DFT results

optB86b-vdW predicts that Rb<sub>4</sub>In<sub>2</sub>O<sub>3</sub> (C2/m, no. 12) has a calculated band gap of 0.84 eV.
r2SCAN predicts that cotunnite-type strontium hydride (Pnma, no. 62) has a calculated band gap of 3.65 eV.
HSE06 gives AsPSe<sub>3</sub> (P2<sub>1</sub>/c, no. 14) a calculated band gap of 2.31 eV.
HSE06 gives Si<sub>2</sub>O<sub>3</sub>Cl<sub>2</sub> (P321, no. 150) a calculated band gap of 7.35 eV.
r2SCAN gives NaInSi2O6 (C2/c) a calculated band gap of 4.49 eV.
HSE06 gives pertechnetyl fluoride (TcO<sub>3</sub>F) (Cmc2<sub>1</sub>, no. 36) a calculated band gap of 4.46 eV.
r²SCAN+rVV10 predicts that HgCrO2F4 (C2) has a calculated band gap of 1.57 eV.
HSE06 gives ThPtGe (F-43m, no. 216) a calculated band gap of 0.95 eV.
DD-RSH-CAM with spin-orbit coupling predicts that Cs3BrCl2 (P4/mmm) has a calculated band gap of 7.66 eV.
HSE06 gives NbIO6 (P21/c) a calculated band gap of 3.14 eV.
HSE06 predicts that yttrium(III) telluride (Y<sub>2</sub>Te<sub>3</sub>) (C2/m, no. 12) has a calculated band gap of 1.22 eV.
HSE06 predicts that Ag4TiS4 (I-42m) has a calculated band gap of 1.75 eV.
vdW-DF3-opt2 predicts that GeO (Pca21) has a calculated band gap of 2.05 eV.
HSE06 predicts that neodymium magnesium titanate (Nd<sub>2</sub>MgTiO<sub>6</sub>) (R-3, no. 148) (remark: 4f levels left out) has a calculated band gap of 4.99 eV.
evGW0 gives Na<sub>2</sub>SrO<sub>2</sub> (P-3m1, no. 164) a calculated band gap of 5.48 eV.
HSE06 gives PrBiOSe2 (P4/nmm) (remark: 4f levels left out) a calculated band gap of 0.95 eV.
HSE06 gives Li<sub>5</sub>ScO<sub>4</sub> (P2/m, no. 10) a calculated band gap of 5.72 eV.
PBE gives AcIr (Pm-3m, no. 221) a calculated band gap of 0.00 eV.
HSE06 gives Rb2PdI4 (P4/mmm) a calculated band gap of 1.72 eV.
HSE06 predicts that BaAgScTe<sub>3</sub> (Pnma, no. 62) has a calculated band gap of 1.06 eV.
r2SCAN predicts that Ti<sub>3</sub>As<sub>4</sub>Se<sub>2</sub>S<sub>4</sub> (P-3m1, no. 164) has a calculated band gap of 0.00 eV.
HSE06 predicts that TlYTe<sub>2</sub> (R-3m, no. 166) has a calculated band gap of 1.03 eV.
HSE06 gives thallium(I) arsenate (Tl<sub>3</sub>AsO<sub>4</sub>) (P6<sub>3</sub>, no. 173) a calculated band gap of 3.21 eV.
HSE06 predicts that K<sub>3</sub>BiS<sub>3</sub> (P2<sub>1</sub>3, no. 198) has a calculated band gap of 3.41 eV.
HSE06 predicts that ZnW<sub>2</sub>O<sub>2</sub>S<sub>5</sub> (C2, no. 5) has a calculated band gap of 2.21 eV.
an optimally tuned hybrid with spin-orbit coupling gives K<sub>3</sub>LuSi<sub>2</sub>O<sub>7</sub> (P6<sub>3</sub>/mmc, no. 194) a calculated band gap of 7.02 eV.
HSE06 gives orthorhombic scandium molybdate a calculated band gap of 5.14 eV.
HSE06 gives PbSi<sub>2</sub>O<sub>5</sub> (Pmn2<sub>1</sub>, no. 31) a calculated band gap of 5.29 eV.
DD-r²SCANH with spin-orbit coupling gives LiAgO<sub>2</sub> (C2/m, no. 12) a calculated band gap of 1.89 eV.
PBE predicts that Hf<sub>2</sub>Pd (I4/mmm, no. 139) has a calculated band gap of 0.00 eV.
r²SCAN+rVV10 predicts that Hf<sub>2</sub>As<sub>2</sub>S<sub>7</sub> (Pm, no. 6) has a calculated band gap of 0.73 eV.
HSE06 predicts that Al<sub>2</sub>H<sub>3</sub>F<sub>3</sub> (P1, no. 1) has a calculated band gap of 6.07 eV.